Calculated properties

GaAl$_2$Ag$_3$Sc$_3$Li$_3$ (space group Imm2) was studied in PBEsol, where its formation energy equals -0.38 eV/atom.

Within SCAN, ordered AuIn$_{0.5}$Ga$_{0.5}$S$_2$ (space group I$\bar{4}$) (remark: doubtful: it includes the strain energy of another functional's geometry) is found to have a formation energy of -0.42 eV/atom.

Within optB86b-vdW, TaN (space group P-62m) is found to have a formation energy of -1.37 eV/atom. In the lab, TaN (phase not stated) shows a formation enthalpy of -58.2 kcal/mol (298 K).

Within PET-OMat-S (machine-learned potential), ScIn2N3 (space group Immm) is found to have a formation energy of -0.44 eV/atom.